Simulation summary

We ran LDA on Sc substituting for Ti in ZrTiTe4 (space group P2/m) (1 out of 4) and found that its energy of substitution is -0.97 eV. When Zr5RuCo4(110) (space group P4/mmm) (6.7 Å thick film) is calculated with r2SCAN, the γ_surf is 2.06 J/m2.